Crystal & Case & Method & Calculated thin-slab bandgap (before the etch step, surface states included) [eV] \\
\hline
β-Si$_{3}$N$_{4}$(0001) with NH$_{2}$ and NH coverages of 6.0 and 6.0 nm⁻² & etch step (*N)2HfF2 + HF(g) + H2O(g) → (*N)HfF3 + *NH + H2O(g) (HF breaking the Hf-N back bond, with H2O as the proton's relay; once the site has reacted with 1 HF; Hf in place of the reacting Si atom; the site also has a dative bond to *NH; the site also has a dative bond to *NH2), 1.50 nm² cell & r2SCAN+rVV10 & 3.98 \\